According to optB88-vdW, α-MnMoO4 has a m_spin(Mn) of 3.92 μ_B. According to DFT (PBEsol), Na2MnGe2Se6 in No. 140 has a m_spin(Mn) of 4.04 μ_B. At the r2SCAN0 level, Mn2ZnAs2 in P-3m1 shows a m_spin(Mn) of 4.35 μ_B. At the DFT (PBEsol) level, α-MnAs in P63/mmc shows a m_spin(Mn) of 2.37 μ_B and a m_spin(As) of 0.08 μ_B. Measurements on it find an ordered moment of 3.5 μB (NiAs type, powder, for Mn, 130 K, magnetic form factor extrapolated to zero scattering vector, neutron diffraction) and an ordered moment of 0.23 μB (NiAs type, for As, induced, antiparallel to Mn moment, neutron diffraction).